DFT results

α-alumina, aluminum-site hafnium adjacent to an oxygen vacancy, charge 0, spin 1/2, about C1 symmetry, nucleus: Al with 5 O at 1.85 to 2.00 Å, 3.15 Å from the atom with the most spin / HSE06 hybrid DFT (remark: the isotropic part lacks core polarization) / principal ²⁷Al hyperfine value (smallest in size): -47.1 MHz / principal ²⁷Al hyperfine value (middle in size): -47.9 MHz / principal ²⁷Al hyperfine value (largest in size): -54.4 MHz